First-principles data

amorphous SiO2 with 4.1 OH per nm², reaction O-[C3H9Si]* + ZnEt2 → O-ZnEt* + [C3H9Si]Et (ZnEt2 = diethylzinc) at a full inhibitor layer of (dimethylamino)trimethylsilane (bound by SiMe3(NMe2) + H* → SiC3H9* + C2H7N; 2.8 per nm²), 1.45 nm² cell
functional: r2SCAN+rVV10
remark: one patch of a glass that a learned potential made; the slab has a lower form
Bader charge on the reacting O atom in the transition state: -1.60 e
Bader charge on the reacting Si atom in the transition state: 2.90 e
Bader charge on the reacting Zn atom in the transition state: 1.00 e
Bader charge on the reacting C atom in the transition state: -0.57 e